DFT results

N4RuTiZr2 (P21/m, No. 11), (0 1 0) surface plane, film thickness 8.0 Å by HSE06 (remark: doubtful: it includes the strain energy of another functional's geometry) -> γ_surf 2.59 J m⁻²
ZrPdIn2 (P4/mmm) by HSE06 -> density of states N(E) averaged over approximately E_F ± 0.4 eV 0.353 states/eV per atom
O5S2Sm2Ti2 (I4/mmm, No. 139) by PBEsol -> magnetic moment per atom 0.91 Bohr magnetons per atom
Au6Mg2Pd (C2/m, No. 12), (0 1 0) surface plane, film thickness 3.9 Å by HSE06 -> theoretical VBM–CBM gap 0.00 eV
GdInS2 (R-3m, No. 166) by PBEsol -> magnetic moment per atom 1.75 Bohr magnetons per atom
Ca6Pt5Ag (Cmmm), (010) surface, 14.6 Å film by HSE06 -> theoretical VBM–CBM gap 0.00 eV
AlGaP3Sc (C222, No. 21) by PBEsol -> electron band mass 0.51 m0
BiGa2Mg4N8Sb (Pm, No. 6) by HSE06 -> theoretical VBM–CBM gap 1.41 eV
Mg7YZn5 (Cm, No. 8), neutral Zn-on-Mg antisite (next to 7 Mg, 1 Y and 6 Zn), 26-site supercell, all Δμ = 0 relative to the elemental phases by r2SCAN -> E_f 0.18 eV
Mg2Cd2HgTe5 (Imm2) by r2SCAN -> cell volume per atom 34.7 Å^3/atom
InAl3As2Sb2 (P3m1), (11-20) surface, 8.5 Å film by HSE06 -> mean distance to the closest neighbouring atom 2.542 Å, distance between the top and bottom atomic planes of the slab 7.664 Å, closest atom–atom distance 2.396 Å
FeRhS4 (P21/c, No. 14), (0 0 1) surface plane, film thickness 11.0 Å by r2SCAN -> largest atomic spin magnetic moment 1.018 μB
CoHfSi (P4/nmm, No. 129), (1 0 0) surface plane, film thickness 7.4 Å by LDA (remark: doubtful: it includes the strain energy of another functional's geometry) -> γ_surf 2.91 J m⁻²
As2In5NSb2 (Cm, No. 8) by r2SCAN -> density of states N(E) averaged over approximately E_F ± 0.4 eV 0.104 states/eV per atom
Al2Ca3Ga4 (C2/m, No. 12) by OFR2 -> density of states N(E) averaged over approximately E_F ± 0.2 eV 0.365 states/eV per atom
2H-S2Ta, Ta-site Hf, with 4.17% hafnium by r2SCAN+rVV10 (remark: doubtful: the cells may differ in a second way, such as a distortion that only some of them made, so their differences needn't come from the stated change) -> density of states N(E) averaged over approximately E_F ± 0.4 eV 0.553 states/eV per atom
TlF, (010) film, about 9 Å thick, with Cs for the outermost Tl by r2SCAN -> conduction band minimum below the vacuum level 0.61 eV
FeGe4NiY2 (Amm2, No. 38), (0 1 0) surface plane, film thickness 6.1 Å by PBEsol (remark: doubtful: the cells may differ in a second way, such as a distortion that only some of them made, so their differences needn't come from the stated change) -> γ_surf 1.44 J m⁻²
Ge2Sb4S3Te5 (Cm) by r2SCAN+rVV10 -> a-axis lattice constant 7.119 Å, unit cell dimension b 4.110 Å, cell length c 26.90 Å
Ru2Si4Zr3 (C2/m, No. 12) by HSE12 -> density of states N(E) averaged over approximately E_F ± 0.2 eV 0.296 states/eV per atom
Ba9In4 (I4/m, No. 87) by HSE06 -> density of states N(E) averaged over approximately E_F ± 0.4 eV 1.003 states/eV per atom
ordered InGa0.5Al0.5O3 (P1, No. 1), neutral O vacancy (site 2 of 6), 30 atoms per supercell by PBEsol -> theoretical largest energy gap near the Fermi level 1.590 eV, theoretical occupied-unoccupied gap 1.590 eV
ordered ScRu2Ga0.5Al0.5 (P4/mmm, No. 123) by PBEsol -> density of states N(E) averaged over approximately E_F ± 0.4 eV 0.993 states/eV per atom
Ta2Ru3In (P4/mmm), neutral In vacancy, 24-atom cell by PBEsol -> density of states N(E) averaged over approximately E_F ± 0.4 eV 0.557 states/eV per atom